Relaxed structures from a DFT study of a Ge vacancy near the interface of pseudomorphic Ge on Si(001)

They can include metastable forms and reference structures, such as a clean host or a free molecule. Learned potentials proposed many of the starting structures, and made any amorphous part.

A periodic cell (Ge119Si120), relaxed in r2SCAN:
239
Lattice="12.174 0 0 0 12.174 0 0 0 33.8162" pbc="T T T"
Ge 7.912 0.611 0.717
Ge 11.564 1.826 0.716
Ge 3.042 3.042 0.717
Ge 6.694 4.261 0.717
Ge 10.347 5.477 0.714
Ge 1.826 6.695 0.715
Ge 5.477 7.913 0.717
Ge 9.129 9.132 0.715
Ge 0.608 10.35 0.714
Ge 4.261 11.566 0.717
Ge -0.001 0 2.179
Ge 3.653 1.216 2.182
Ge 7.302 2.436 2.182
Ge 10.956 3.653 2.179
Ge 2.433 4.869 2.179
Ge 6.085 6.088 2.18
Ge 9.736 7.304 2.175
Ge 1.218 8.523 2.175
Ge 4.869 9.739 2.18
Ge 8.522 10.958 2.179
Ge 1.825 0.607 3.636
Ge 5.477 1.826 3.641
Ge 9.13 3.046 3.636
Ge 0.607 4.261 3.637
Ge 4.258 5.477 3.636
Ge 7.913 6.695 3.635
Ge 11.564 7.913 3.627
Ge 3.042 9.132 3.635
Ge 6.697 10.35 3.636
Ge 10.348 11.566 3.637
Ge 9.736 1.218 5.095
Ge 1.219 2.434 5.095
Ge 4.87 3.655 5.099
Ge 8.525 4.872 5.099
Ge 12.171 6.093 5.09
Ge 3.646 7.304 5.092
Ge 7.309 8.523 5.092
Ge 10.958 9.733 5.091
Ge 2.43 10.954 5.099
Ge 6.085 12.172 5.099
Ge 11.565 1.826 6.55
Ge 5.477 7.913 6.541
Ge 7.914 0.604 6.557
Ge 3.041 3.048 6.557
Ge 6.699 4.26 6.556
Ge 10.351 5.485 6.558
Ge 1.814 6.708 6.553
Ge 9.14 9.119 6.553
Ge 0.604 10.341 6.558
Ge 4.256 11.567 6.556
Ge 3.653 1.223 8.016
Ge 7.302 2.43 8.016
Ge 10.972 3.656 8.009
Ge 2.425 4.885 8.006
Ge 6.093 6.098 8.004
Ge 9.744 7.301 8.033
Ge 1.211 8.525 8.033
Ge 4.862 9.728 8.004
Ge 8.53 10.942 8.006
Ge 12.157 12.17 8.009
Ge 4.253 5.515 9.447
Ge 6.703 10.311 9.447
Ge 1.812 0.611 9.461
Ge 5.478 1.826 9.482
Ge 9.144 3.042 9.461
Ge 0.616 4.266 9.485
Ge 7.91 6.686 9.484
Ge 11.565 7.913 9.507
Ge 3.045 9.14 9.484
Ge 10.34 11.56 9.485
Ge 9.736 1.226 10.936
Ge 1.219 2.425 10.936
Ge 4.847 3.696 10.891
Ge 8.515 4.846 10.931
Ge 2.441 10.981 10.932
Ge 6.108 12.131 10.892
Ge 12.172 6.074 10.966
Ge 3.65 7.316 10.95
Ge 7.305 8.511 10.95
Ge 10.958 9.752 10.966
Ge 7.879 0.657 12.383
Ge 11.565 1.826 12.407
Ge 3.077 2.996 12.383
Ge 6.674 4.22 12.382
Ge 10.316 5.471 12.412
Ge 1.839 6.667 12.422
Ge 5.478 7.913 12.425
Ge 9.116 9.16 12.423
Ge 0.639 10.356 12.413
Ge 4.282 11.608 12.383
Ge 0.158 0.054 13.867
Ge 4.122 1.361 13.867
Ge 6.834 2.292 13.866
Ge 10.797 3.599 13.867
Ge 2.406 4.788 13.858
Ge 6.05 6.036 13.858
Ge 9.713 7.316 13.866
Ge 1.243 8.511 13.866
Ge 4.905 9.79 13.858
Ge 8.549 11.038 13.858
Ge 2.113 0.658 15.274
Ge 8.842 2.995 15.274
Ge 0.528 4.195 15.306
Ge 4.31 5.186 15.34
Ge 7.846 6.775 15.314
Ge 11.565 7.913 15.311
Ge 3.109 9.052 15.314
Ge 6.645 10.64 15.341
Ge 10.427 11.632 15.307
Ge 5.94 0.453 16.79
Ge 9.693 1.257 16.766
Ge 1.261 2.396 16.767
Ge 5.014 3.201 16.793
Ge 8.453 4.897 16.764
Ge 12.164 6.062 16.759
Ge 3.705 7.147 16.754
Ge 7.251 8.679 16.754
Ge 10.965 9.764 16.759
Ge 2.502 10.93 16.764
Si 11.564 1.827 18.147
Si 7.881 0.645 18.196
Si 3.073 3.008 18.197
Si 6.674 4.227 18.199
Si 10.324 5.469 18.15
Si 1.835 6.664 18.157
Si 5.478 7.913 18.163
Si 9.12 9.163 18.157
Si 0.631 10.359 18.15
Si 4.281 11.6 18.199
Si 12.163 -0.001 19.515
Si 10.966 3.654 19.515
Si 2.455 4.858 19.527
Si 6.08 6.085 19.524
Si 9.725 7.311 19.499
Si 1.23 8.517 19.498
Si 4.874 9.742 19.524
Si 8.499 10.97 19.526
Si 3.612 1.199 19.586
Si 7.342 2.454 19.586
Si 1.789 0.601 20.922
Si 5.477 1.827 20.899
Si 9.166 3.052 20.922
Si 0.617 4.259 20.88
Si 4.262 5.488 20.896
Si 7.916 6.691 20.88
Si 11.565 7.914 20.857
Si 3.039 9.137 20.879
Si 6.693 10.339 20.895
Si 10.337 11.569 20.88
Si 0.001 6.093 22.233
Si 3.649 7.314 22.249
Si 7.305 8.513 22.249
Si 10.953 9.734 22.233
Si 9.752 1.214 22.264
Si 1.203 2.44 22.264
Si 4.871 3.656 22.254
Si 8.535 4.881 22.259
Si 2.42 10.947 22.259
Si 6.084 12.171 22.254
Si 7.914 0.607 23.611
Si 11.564 1.827 23.63
Si 3.041 3.047 23.611
Si 6.701 4.265 23.61
Si 10.358 5.489 23.613
Si 1.822 6.701 23.604
Si 5.477 7.914 23.61
Si 9.133 9.126 23.604
Si 0.597 10.339 23.613
Si 4.254 11.563 23.61
Si 3.65 1.218 24.969
Si 7.305 2.436 24.969
Si 10.953 3.659 24.977
Si 2.431 4.874 24.968
Si 6.086 6.088 24.971
Si 9.744 7.309 24.975
Si 1.211 8.519 24.975
Si 4.869 9.74 24.971
Si 8.524 10.954 24.968
Si 0.001 12.169 24.977
Si 1.827 0.607 26.334
Si 5.477 1.827 26.328
Si 9.127 3.047 26.334
Si 0.608 4.264 26.333
Si 4.258 5.48 26.329
Si 7.913 6.698 26.33
Si 11.564 7.914 26.34
Si 3.042 9.13 26.33
Si 6.696 10.348 26.329
Si 10.347 11.564 26.333
Si 6.088 0.001 27.689
Si 9.738 1.219 27.691
Si 1.217 2.435 27.691
Si 4.867 3.653 27.689
Si 8.518 4.872 27.693
Si 12.173 6.087 27.697
Si 3.651 7.305 27.692
Si 7.304 8.523 27.691
Si 10.956 9.741 27.697
Si 2.436 10.956 27.693
Si 7.912 0.61 29.051
Si 11.564 1.827 29.051
Si 3.043 3.044 29.051
Si 6.692 4.262 29.051
Si 10.345 5.478 29.054
Si 1.826 6.696 29.054
Si 5.477 7.914 29.051
Si 9.129 9.131 29.053
Si 0.609 10.349 29.054
Si 4.263 11.565 29.051
Si 0 0.002 30.413
Si 3.652 1.218 30.411
Si 7.303 2.436 30.411
Si 10.955 3.652 30.413
Si 2.434 4.869 30.413
Si 6.085 6.088 30.412
Si 9.738 7.305 30.414
Si 1.217 8.523 30.414
Si 4.87 9.74 30.412
Si 8.52 10.958 30.412
Si 1.826 0.61 31.773
Si 5.477 1.827 31.773
Si 9.129 3.044 31.773
Si 0.608 4.261 31.773
Si 4.26 5.478 31.774
Si 7.911 6.696 31.774
Si 11.564 7.914 31.773
Si 3.044 9.132 31.774
Si 6.695 10.349 31.774
Si 10.347 11.567 31.773
Si 6.087 0.001 33.13
Si 9.738 1.219 33.129
Si 1.217 2.435 33.129
Si 4.868 3.652 33.13
Si 8.52 4.869 33.129
Si -0.001 6.087 33.128
Si 3.652 7.305 33.129
Si 7.303 8.523 33.129
Si 10.955 9.74 33.128
Si 2.435 10.958 33.129

A periodic cell (Ge119Si120), relaxed in HSE06:
239
Lattice="12.174 0 0 0 12.174 0 0 0 33.8162" pbc="T T T"
Ge 7.913 0.612 0.702
Ge 11.564 1.827 0.701
Ge 3.042 3.042 0.702
Ge 6.693 4.261 0.701
Ge 10.347 5.477 0.698
Ge 1.826 6.695 0.699
Ge 5.477 7.914 0.701
Ge 9.129 9.132 0.699
Ge 0.608 10.35 0.698
Ge 4.261 11.566 0.701
Ge -0.001 0 2.167
Ge 3.653 1.216 2.169
Ge 7.302 2.437 2.169
Ge 10.956 3.653 2.166
Ge 2.432 4.868 2.166
Ge 6.085 6.088 2.167
Ge 9.736 7.304 2.161
Ge 1.218 8.523 2.161
Ge 4.869 9.74 2.167
Ge 8.523 10.959 2.165
Ge 1.825 0.607 3.627
Ge 5.477 1.827 3.631
Ge 9.129 3.046 3.627
Ge 0.606 4.262 3.628
Ge 4.257 5.477 3.625
Ge 7.913 6.695 3.625
Ge 11.564 7.914 3.615
Ge 3.041 9.132 3.625
Ge 6.698 10.35 3.625
Ge 10.348 11.565 3.628
Ge 9.736 1.219 5.088
Ge 1.219 2.434 5.088
Ge 4.869 3.655 5.092
Ge 8.525 4.872 5.093
Ge 12.169 6.094 5.083
Ge 3.645 7.304 5.084
Ge 7.309 8.524 5.084
Ge 10.959 9.733 5.084
Ge 2.429 10.955 5.093
Ge 6.085 12.172 5.092
Ge 11.564 1.826 6.546
Ge 1.813 6.711 6.549
Ge 5.477 7.914 6.533
Ge 9.142 9.116 6.549
Ge 7.914 0.603 6.553
Ge 3.041 3.05 6.553
Ge 6.699 4.26 6.552
Ge 10.352 5.485 6.555
Ge 0.603 10.342 6.555
Ge 4.256 11.567 6.552
Ge 3.652 1.224 8.013
Ge 7.303 2.43 8.013
Ge 10.974 3.657 8.009
Ge 2.423 4.887 8.003
Ge 6.094 6.101 8
Ge 9.744 7.301 8.035
Ge 1.21 8.527 8.035
Ge 4.86 9.727 8
Ge 8.531 10.94 8.003
Ge 12.154 12.17 8.009
Ge 4.251 5.523 9.442
Ge 6.703 10.304 9.443
Ge 1.81 0.612 9.46
Ge 5.477 1.827 9.481
Ge 9.145 3.041 9.46
Ge 0.617 4.268 9.488
Ge 7.909 6.685 9.488
Ge 11.564 7.914 9.513
Ge 3.045 9.142 9.488
Ge 10.338 11.559 9.488
Ge 9.737 1.228 10.94
Ge 1.218 2.425 10.94
Ge 4.845 3.701 10.885
Ge 8.515 4.843 10.936
Ge 2.44 10.985 10.936
Ge 6.11 12.126 10.885
Ge 12.171 6.073 10.975
Ge 3.65 7.317 10.957
Ge 7.305 8.51 10.957
Ge 10.958 9.754 10.975
Ge 7.876 0.65 12.382
Ge 11.565 1.827 12.415
Ge 3.079 3.003 12.382
Ge 6.666 4.225 12.382
Ge 10.313 5.471 12.422
Ge 1.841 6.665 12.433
Ge 5.477 7.914 12.436
Ge 9.114 9.163 12.433
Ge 0.642 10.356 12.422
Ge 4.289 11.603 12.382
Ge 0.177 0.061 13.878
Ge 4.144 1.369 13.855
Ge 6.81 2.284 13.855
Ge 10.778 3.592 13.878
Ge 2.398 4.781 13.871
Ge 6.048 6.034 13.87
Ge 9.71 7.317 13.877
Ge 1.245 8.51 13.878
Ge 4.907 9.793 13.87
Ge 8.557 11.046 13.871
Ge 2.141 0.663 15.289
Ge 8.814 2.99 15.289
Ge 0.515 4.188 15.319
Ge 7.839 6.786 15.329
Ge 11.565 7.913 15.324
Ge 3.116 9.041 15.329
Ge 10.44 11.638 15.319
Ge 4.313 5.159 15.352
Ge 6.642 10.667 15.352
Ge 5.934 0.476 16.824
Ge 9.691 1.259 16.781
Ge 1.264 2.394 16.781
Ge 5.021 3.176 16.823
Ge 8.446 4.903 16.778
Ge 12.163 6.06 16.774
Ge 3.711 7.129 16.77
Ge 7.244 8.697 16.77
Ge 10.966 9.766 16.774
Ge 2.509 10.924 16.778
Si 7.885 0.649 18.219
Si 11.565 1.826 18.162
Si 3.07 3.003 18.219
Si 6.678 4.225 18.221
Si 10.322 5.466 18.165
Si 1.835 6.661 18.172
Si 5.478 7.913 18.18
Si 9.12 9.165 18.172
Si 0.633 10.36 18.165
Si 4.277 11.602 18.222
Si 12.162 -0.001 19.528
Si 10.968 3.654 19.528
Si 2.459 4.858 19.542
Si 6.08 6.085 19.539
Si 9.724 7.31 19.509
Si 1.232 8.517 19.509
Si 4.876 9.741 19.539
Si 8.497 10.969 19.542
Si 3.609 1.197 19.607
Si 7.346 2.456 19.607
Si 1.784 0.6 20.936
Si 5.478 1.826 20.912
Si 9.171 3.053 20.936
Si 0.619 4.258 20.89
Si 4.263 5.489 20.909
Si 7.917 6.689 20.89
Si 11.565 7.913 20.864
Si 3.039 9.138 20.89
Si 6.693 10.338 20.909
Si 10.337 11.569 20.89
Si 0.003 6.094 22.238
Si 10.953 9.733 22.239
Si 9.753 1.212 22.273
Si 1.202 2.441 22.273
Si 4.872 3.657 22.263
Si 8.537 4.881 22.268
Si 3.65 7.316 22.257
Si 7.306 8.511 22.257
Si 2.419 10.946 22.268
Si 6.084 12.17 22.263
Si 7.914 0.606 23.616
Si 11.565 1.827 23.637
Si 3.041 3.047 23.616
Si 6.702 4.264 23.615
Si 10.36 5.489 23.618
Si 1.822 6.702 23.608
Si 5.478 7.913 23.615
Si 9.134 9.125 23.608
Si 0.595 10.338 23.618
Si 4.254 11.562 23.615
Si 3.65 1.218 24.971
Si 7.306 2.435 24.971
Si 10.954 3.659 24.979
Si 2.431 4.874 24.969
Si 6.087 6.088 24.973
Si 9.745 7.309 24.977
Si 1.211 8.518 24.977
Si 4.869 9.739 24.973
Si 8.525 10.952 24.969
Si 0.002 12.168 24.979
Si 1.828 0.606 26.332
Si 5.478 1.827 26.326
Si 9.128 3.047 26.332
Si 0.609 4.264 26.332
Si 4.259 5.48 26.327
Si 7.914 6.697 26.328
Si 11.565 7.914 26.339
Si 3.042 9.13 26.328
Si 6.697 10.347 26.327
Si 10.347 11.563 26.332
Si 6.088 0.001 27.684
Si 9.738 1.218 27.686
Si 1.217 2.435 27.686
Si 4.867 3.652 27.684
Si 8.519 4.872 27.689
Si -0.001 6.086 27.692
Si 3.651 7.304 27.687
Si 7.304 8.523 27.687
Si 10.956 9.741 27.692
Si 2.437 10.955 27.689
Si 7.912 0.61 29.043
Si 11.565 1.827 29.043
Si 3.043 3.043 29.043
Si 6.692 4.262 29.043
Si 10.345 5.478 29.046
Si 1.826 6.696 29.046
Si 5.478 7.914 29.043
Si 9.129 9.131 29.046
Si 0.61 10.349 29.046
Si 4.263 11.565 29.043
Si 0 0.002 30.402
Si 3.652 1.218 30.4
Si 7.303 2.436 30.4
Si 10.955 3.652 30.402
Si 2.434 4.869 30.402
Si 6.085 6.088 30.401
Si 9.738 7.305 30.403
Si 1.218 8.523 30.403
Si 4.87 9.74 30.401
Si 8.521 10.958 30.401
Si 1.827 0.61 31.759
Si 5.477 1.827 31.759
Si 9.129 3.044 31.759
Si 0.608 4.26 31.759
Si 4.26 5.478 31.759
Si 7.911 6.696 31.76
Si 11.565 7.914 31.759
Si 3.044 9.131 31.76
Si 6.695 10.349 31.759
Si 10.347 11.567 31.759
Si 6.087 0.001 33.113
Si 9.738 1.219 33.112
Si 1.217 2.434 33.112
Si 4.868 3.652 33.113
Si 8.52 4.869 33.112
Si -0.001 6.087 33.111
Si 3.652 7.304 33.112
Si 7.303 8.523 33.112
Si 10.955 9.74 33.111
Si 2.435 10.958 33.112

A periodic cell (Ge119Si120, charge -1, net moment 1 μB), relaxed in HSE06:
239
Lattice="12.174 0 0 0 12.174 0 0 0 33.8162" pbc="T T T"
Ge 7.913 0.612 0.703
Ge 11.564 1.827 0.703
Ge 3.042 3.042 0.703
Ge 6.694 4.261 0.702
Ge 10.348 5.478 0.7
Ge 1.826 6.695 0.701
Ge 5.478 7.914 0.703
Ge 9.129 9.133 0.7
Ge 0.608 10.349 0.7
Ge 4.261 11.566 0.703
Ge 12.172 0 2.169
Ge 3.652 1.216 2.172
Ge 7.303 2.437 2.172
Ge 10.957 3.654 2.17
Ge 2.432 4.868 2.168
Ge 6.086 6.087 2.17
Ge 9.737 7.305 2.165
Ge 1.218 8.523 2.165
Ge 4.869 9.74 2.17
Ge 8.523 10.959 2.169
Ge 1.824 0.607 3.631
Ge 5.478 1.827 3.634
Ge 9.131 3.046 3.631
Ge 0.607 4.262 3.634
Ge 4.258 5.476 3.628
Ge 7.914 6.695 3.63
Ge 11.564 7.914 3.622
Ge 3.041 9.133 3.63
Ge 6.697 10.351 3.628
Ge 10.348 11.565 3.634
Ge 9.738 1.219 5.095
Ge 1.218 2.434 5.095
Ge 4.87 3.655 5.097
Ge 8.526 4.872 5.099
Ge 12.169 6.094 5.091
Ge 3.646 7.303 5.088
Ge 7.309 8.525 5.088
Ge 10.96 9.733 5.091
Ge 2.429 10.956 5.099
Ge 6.086 12.173 5.097
Ge 5.478 7.914 6.538
Ge 7.914 0.606 6.559
Ge 11.565 1.827 6.558
Ge 3.041 3.048 6.559
Ge 6.7 4.259 6.559
Ge 10.352 5.482 6.565
Ge 1.815 6.71 6.554
Ge 9.14 9.117 6.554
Ge 0.604 10.345 6.565
Ge 4.256 11.568 6.559
Ge 12.159 -0.001 8.026
Ge 3.653 1.224 8.024
Ge 7.302 2.43 8.024
Ge 10.97 3.654 8.026
Ge 2.423 4.884 8.009
Ge 6.094 6.1 8.007
Ge 9.739 7.3 8.04
Ge 1.216 8.527 8.041
Ge 4.862 9.727 8.007
Ge 8.532 10.943 8.009
Ge 4.25 5.519 9.448
Ge 6.704 10.309 9.448
Ge 1.816 0.616 9.481
Ge 5.478 1.827 9.494
Ge 9.14 3.038 9.481
Ge 0.62 4.265 9.498
Ge 7.907 6.682 9.498
Ge 11.564 7.914 9.511
Ge 3.048 9.146 9.498
Ge 10.336 11.562 9.498
Ge 4.843 3.701 10.898
Ge 6.113 12.127 10.898
Ge 9.73 1.222 10.963
Ge 1.225 2.431 10.963
Ge 8.499 4.839 10.957
Ge 12.162 6.075 10.974
Ge 3.649 7.315 10.959
Ge 7.306 8.513 10.959
Ge 10.966 9.753 10.974
Ge 2.456 10.989 10.957
Ge 7.87 0.638 12.411
Ge 11.564 1.827 12.428
Ge 3.085 3.016 12.411
Ge 6.652 4.215 12.411
Ge 10.311 5.463 12.427
Ge 1.829 6.675 12.429
Ge 5.477 7.914 12.434
Ge 9.125 9.153 12.429
Ge 0.643 10.365 12.427
Ge 4.303 11.613 12.411
Ge 0.187 0.067 13.892
Ge 4.161 1.386 13.888
Ge 6.793 2.268 13.888
Ge 10.767 3.587 13.892
Ge 2.395 4.814 13.88
Ge 6.029 6.043 13.876
Ge 9.71 7.307 13.88
Ge 1.244 8.521 13.88
Ge 4.926 9.785 13.876
Ge 8.56 11.013 13.88
Ge 2.145 0.692 15.31
Ge 8.809 2.961 15.31
Ge 0.51 4.2 15.319
Ge 7.851 6.734 15.33
Ge 11.564 7.914 15.323
Ge 3.104 9.094 15.33
Ge 10.444 11.627 15.319
Ge 4.276 5.257 15.382
Ge 6.678 10.571 15.382
Ge 5.961 0.415 16.717
Ge 4.992 3.239 16.718
Ge 9.685 1.229 16.793
Ge 1.269 2.424 16.793
Ge 8.436 4.87 16.79
Ge 12.157 6.066 16.778
Ge 3.686 7.204 16.767
Ge 7.268 8.623 16.767
Ge 10.971 9.761 16.778
Ge 2.518 10.958 16.79
Si 7.854 0.604 18.195
Si 11.564 1.827 18.155
Si 3.099 3.049 18.195
Si 6.624 4.227 18.197
Si 10.315 5.459 18.164
Si 1.83 6.678 18.175
Si 5.477 7.914 18.184
Si 9.124 9.149 18.175
Si 0.639 10.368 18.164
Si 4.33 11.6 18.197
Si 12.165 0.003 19.526
Si 10.963 3.65 19.526
Si 2.449 4.865 19.539
Si 6.079 6.081 19.535
Si 9.726 7.303 19.514
Si 1.228 8.524 19.514
Si 4.875 9.746 19.536
Si 8.505 10.963 19.539
Si 3.631 1.21 19.56
Si 7.323 2.442 19.56
Si 1.808 0.609 20.906
Si 5.477 1.826 20.897
Si 9.146 3.045 20.906
Si 0.613 4.263 20.888
Si 4.259 5.49 20.905
Si 7.91 6.692 20.888
Si 11.564 7.913 20.868
Si 3.044 9.135 20.889
Si 6.695 10.337 20.905
Si 10.341 11.564 20.888
Si -0.001 6.092 22.241
Si 10.955 9.735 22.241
Si 9.745 1.214 22.257
Si 1.209 2.439 22.257
Si 4.87 3.654 22.253
Si 8.53 4.874 22.253
Si 3.648 7.313 22.257
Si 7.306 8.514 22.257
Si 2.424 10.953 22.253
Si 6.084 12.172 22.253
Si 7.913 0.607 23.608
Si 11.564 1.827 23.618
Si 3.041 3.046 23.608
Si 6.699 4.263 23.607
Si 10.352 5.486 23.61
Si 1.821 6.699 23.608
Si 5.477 7.914 23.614
Si 9.133 9.128 23.608
Si 0.602 10.341 23.61
Si 4.256 11.564 23.607
Si 3.65 1.218 24.965
Si 7.305 2.436 24.965
Si 10.954 3.656 24.969
Si 2.431 4.871 24.966
Si 6.087 6.086 24.969
Si 9.741 7.307 24.972
Si 1.213 8.52 24.972
Si 4.868 9.741 24.969
Si 8.524 10.956 24.966
Si 0 12.171 24.969
Si 1.826 0.607 26.326
Si 5.477 1.827 26.322
Si 9.128 3.046 26.326
Si 0.607 4.262 26.327
Si 4.259 5.478 26.324
Si 7.912 6.697 26.326
Si 11.564 7.913 26.332
Si 3.042 9.13 26.326
Si 6.696 10.349 26.324
Si 10.347 11.565 26.327
Si 6.087 0.001 27.682
Si 9.739 1.219 27.683
Si 1.216 2.434 27.683
Si 4.868 3.652 27.682
Si 8.52 4.871 27.684
Si -0.001 6.086 27.687
Si 3.652 7.304 27.684
Si 7.303 8.523 27.684
Si 10.956 9.741 27.687
Si 2.435 10.956 27.684
Si 7.912 0.61 29.041
Si 11.564 1.826 29.041
Si 3.043 3.043 29.041
Si 6.693 4.261 29.041
Si 10.346 5.478 29.043
Si 1.826 6.696 29.043
Si 5.477 7.914 29.042
Si 9.129 9.131 29.043
Si 0.609 10.349 29.043
Si 4.261 11.565 29.041
Si -0.001 0.001 30.4
Si 3.652 1.217 30.399
Si 7.303 2.436 30.399
Si 10.956 3.652 30.4
Si 2.434 4.869 30.4
Si 6.086 6.087 30.4
Si 9.738 7.305 30.4
Si 1.217 8.522 30.401
Si 4.869 9.74 30.4
Si 8.52 10.958 30.4
Si 1.826 0.609 31.758
Si 5.477 1.827 31.759
Si 9.129 3.044 31.758
Si 0.608 4.26 31.759
Si 4.26 5.478 31.759
Si 7.912 6.696 31.759
Si 11.564 7.913 31.758
Si 3.043 9.131 31.759
Si 6.695 10.349 31.759
Si 10.347 11.567 31.758
Si 6.087 0.001 33.113
Si 9.738 1.219 33.112
Si 1.217 2.434 33.112
Si 4.868 3.652 33.113
Si 8.521 4.869 33.112
Si 0 6.087 33.111
Si 3.652 7.304 33.112
Si 7.303 8.523 33.112
Si 10.955 9.74 33.111
Si 2.435 10.958 33.112
